titanium disilicide (Fddd, orthorhombic), freestanding (001) thin film (t = 1.7 nm), with a the shortest axis and c the longest, 8 atomic layers, with 5.1 H atoms/nm² adsorbed in an ordered layer on the top face; RPBE on rescaled r²SCAN geometries; DOS at E$_{F}$ per conductor atom 0.440 states/(eV atom)